* Nb2Mo5W5 (P2/c, monoclinic), +1% biaxial strain in the (001) plane, other dimensions held: r²SCAN theoretical VBM–CBM gap 0.00 eV